DFT results

ordered TiSe0.5S2.5 in No. 6 was studied in rev-vdW-DF2, where its alloy formation enthalpy from the P21/m parent compounds TiS3 and TiSe3 equals 2.146 meV/atom.

TiSe2S in No. 11 was studied in LDA (remark: doubtful: it includes the strain energy of another functional's geometry), where its alloy formation enthalpy from the P21/m parent compounds TiS3 and TiSe3 equals 6.347 meV/atom.